{"compound": "aqueous conversion of [Bi(NH3)3(H2O)5]³⁺ (distorted dodecahedral, singlet) to [Bi(NH3)3(H2O)3]³⁺ (octahedral, singlet)", "system": "balanced by liquid water", "method": "PBE0-D3(BJ)/SMD//B3LYP-D4 with no outer waters", "remark": "not checked against measurements", "standard Gibbs energy change at 25 °C [kJ mol⁻¹]": -9.4}
{"compound": "Ge", "system": "complex formed by an antimony substitutional and a phosphorus substitutional, net spin 0 μB at charge +2 and 1 μB at charge +1", "method": "DD-r²SCAN", "remark": "one charge is never the lowest (negative U); the pair isn't bound at some charges", "ε(+/2+) − E_v [eV]": 0.38, "E_c − ε(+/2+) [eV]": 0.32}
{"compound": "Si(111) slab with I surface coverage of 3.9 atoms per square nanometre, built from the bare (2×2) surface with adatoms and rest atoms", "system": "reaction I(g) → I(surface), 1.53 nm² cell", "method": "r²SCAN+rVV10", "remark": "this method missed its lab check on metals; a rebuilt layer, which a real surface needn't reach", "mean energy of reaction for building up this coverage from zero [eV]": -3.08}
{"compound": "diffusion of the pair of substitutional Sn and a vacancy on Si sites along the (131) twin boundary in C54 TiSi2", "system": "with a the shortest axis and c the longest", "method": "GGA-PBEsol", "remark": "not checked against measurements", "point-defect segregation energy from bulk TiSi2 (negative if exothermic) [eV]": -1.50}
{"compound": "Nb2N", "space_group": "P-31m", "system": "interstitial Zn", "method": "optB86b-vdW on r²SCAN geometries", "remark": "not checked against measurements; it pushes an atom of N off its site", "heat of solution of Zn from bulk zinc [eV]": 4.57}
{"compound": "antipolar o-Hf0.5Zr0.5O2 (Pbca) with 12.5% Al cation substitution compensated by 3.12% vacancies on the O sublattice", "system": "clamped to the polar phase's (111) plane at -2% biaxial strain, in its own lowest orientation, one quasi-random Hf14Zr14Al4O62 cell", "method": "HSE06 on r²SCAN+rVV10 geometries", "remark": "not checked against measurements; the monoclinic phase is strongly distorted", "relative energy ΔE (vs. monoclinic film) [meV per formula unit]": 47.1}
{"compound": "monoclinic HfO2", "space_group": "P21/c", "system": "Ba on Hf's site next to Ta on Hf's site, charge -2, spin 1/2, about C1 symmetry, nucleus: Ta with 7 O at 1.94 to 2.35 Å, part of the defect and with the most spin", "method": "r²SCAN on HSE06 geometries", "local spin population from Voronoi analysis [electrons]": 0.630}
{"compound": "hydroxylated wurtzite ZnO(0001) (5.6 bridging OH/nm²)", "system": "surface Zn atom (bonded to 4 O; 1.3 Å below the adsorbate-free surface's top heavy atom) beside intact adsorbed HCOOH, coverage 0.92 per nm²", "method": "HSE06 ΔSCF on r²SCAN+rVV10 geometries", "remark": "the slab has an unscreened polarization field; the slab's own field lowers the top's lines by roughly 0.2 eV against the substrate's; its calibration, in a metal, may not carry over; at best metastable, as a reacted form is lower; a bond of the surface opens", "Zn 2p3/2 core ionization energy (relative to the vacuum level of the surface with no adsorbate, calibrated using one experimental peak) [eV]": 1024.85}
{"compound": "a-InGaO (In:Ga = 2:1)", "system": "O atom (bonded to 2 In and 2 Ga; 3.41 Å from the defect) at an O vacancy (charge 0; the missing O was bonded to 4 In; nearest metals In at 1.7 Å, In at 1.9 Å, In at 2.3 Å, In at 2.4 Å and Ga at 3.5 Å)", "method": "LAK on r²SCAN geometries", "remark": "such values missed their lab check; a learned potential made the glass; it may ionize in a larger cell; the sign means little, as η is near 1", "¹⁷O quadrupolar coupling constant C_Q [MHz]": 3.18}
{"compound": "a-InZnO (In:Zn = 2:1)", "system": "O atom (bonded to 3 In at 2.07 to 2.16 Å), defect-free, quenched sample 7", "method": "r²SCAN with semicore states", "remark": "such values missed their lab check; a learned potential made the glass", "¹⁷O quadrupolar coupling constant C_Q [MHz]": 3.43}
{"compound": "amorphous In-Ga-Zn oxide (In:Ga:Zn = 2:3:1)", "system": "Ga atom (bonded to 4 O; 3.71 Å from the defect) at an O vacancy (charge +2; the missing O was bonded to 1 In, 1 Ga and 1 Zn; nearest metals Zn at 2.3 Å, In at 2.4 Å, Ga at 2.6 Å, In at 3.0 Å and In at 3.2 Å)", "method": "r²SCAN", "remark": "not checked against measurements; a learned potential made the glass; includes a lasting rearrangement of the glass; without the cell's charged background, about 0.2 eV higher per unit of positive charge; with the core hole its sign may differ", "initial-state chemical shift of the Ga 1s binding energy from its mean in the defect-free film [eV]": -0.14, "initial-state Ga 1s core-level shift (CLS) from the same atom's binding energy in the pristine structure [eV]": -0.06}
{"compound": "Li-substituted ZnSe (F-43m, 3.12% Li occupancy on the Zn site, 6.9×10²⁰ cm⁻³)", "system": "periodic array of neutral dopants, at the undoped r2SCAN lattice, no spin-orbit coupling", "method": "TASK on r²SCAN geometries", "remark": "the same calculation in HSE06 missed its lab check", "calculated bandgap shift of the undoped host with the same number of holes and a uniform compensating background [eV]": 0.019, "blue shift of the absorption edge of the undoped host at the same hole concentration in jellium [eV]": 0.291, "optical effective mass of the undoped host with the same number of holes in a jellium background [m_0]": 0.697, "unscreened plasma frequency ħω_p (undoped host, same hole density, compensating jellium) [eV]": 1.17}
{"compound": "beta-Si3N4", "space_group": "P63/m", "system": "complex formed by a nitrogen-site vacancy and titanium on the silicon site, charge +3, on the N site with 3 Si at 1.73 Å, atom: N with 2 Si at 1.73 Å and 1 Ti at 1.86 Å, 1.9 Å from the defect", "method": "HSE06 ΔSCF on r²SCAN geometries", "remark": "such values missed their lab check", "ΔE_B(N 1s) relative to the same site in the perfect lattice [eV]": 1.05, "N 1s core-level shift with respect to the site-averaged pristine bulk value [eV]": 1.15}
{"compound": "single Cl atom adsorbed on Ag(110)", "method": "transition-state theory on r²SCAN+rVV10", "remark": "this method missed its lab check on barriers; only a scale, as the barrier is under 3 kT", "per-path rate constant for hopping in the lowest-barrier direction at 25 °C [s⁻¹]": 1.1e+11, "per-path rate constant for hopping in the lowest-barrier direction at 100 °C [s⁻¹]": 1.2e+11, "per-path rate constant for hopping in the lowest-barrier direction at 250 °C [s⁻¹]": 1.4e+11, "per-path rate constant for hopping in the lowest-barrier direction at 400 °C [s⁻¹]": 1.6e+11}
{"compound": "pristine MgO(100)", "system": "surface Mg atom (bonded to 5 O, and to N of the adsorbate; 0.1 Å above the adsorbate-free surface's top heavy atom) beside intact adsorbed SiH3(NMe2), coverage 0.71 per nm²", "method": "r²SCAN on r²SCAN+rVV10 geometries", "initial-state Bader charge of Mg (no core hole) [e]": 1.68, "Bader charge on core-ionised Mg, counting the hole's positive charge [e]": 2.25}
{"compound": "oxidation of the Ge-H bond in the SiGe cluster model Ge(GeH3)(SiH3)2-H by aqueous peracetic acid", "system": "3 further explicit waters, etchant at 1 mol/L, one-step oxidation", "method": "LC-ωPBE-D3(BJ)/SMD//B3LYP-D4", "remark": "this method missed its lab check; B3LYP-D4 and ωB97M-V disagree, so the saddle may be misplaced; ωB97M-V's barriers for Ge and SiGe are far above those from measured etch rates", "effective activation Gibbs energy at 25 °C (maximum rise above the lowest preceding minimum, reactants included) [kJ mol⁻¹]": 137.3, "log10 of the reaction rate per bond in 1/s from the Eyring equation at 25 °C with 1 M etchant": -11.3}